Simulation summary

GaN(10-10), with one F on each top Ga and one H on each top N, after replacing 4.1 N per nm² by 3 F each, 0.99 nm² cell by r2SCAN+rVV10 (remark: from a provisional projection) -> baseline mean ICOHP per surviving Ga–N back bond, prior to modification, surface Ga that goes on to bond 2 added F -5.61 eV, ⟨ICOHP⟩ of intact Ga–N backbonds, after modification, surface Ga with 2 added F -5.80 eV
HfN(100) slab, initially bare, with F surface coverage of 19.6 atoms per square nanometre, A = 0.81 nm² per surface cell by r2SCAN+rVV10 (remark: a rebuilt layer, which a real surface needn't reach; from a provisional projection; the slab may be too thin) -> baseline mean ICOHP per surviving Hf–N back bond, prior to modification, surface Hf that goes on to bond 1 added F -3.85 eV, ⟨ICOHP⟩ of intact Hf–N backbonds, after modification, surface Hf with 1 added F -4.07 eV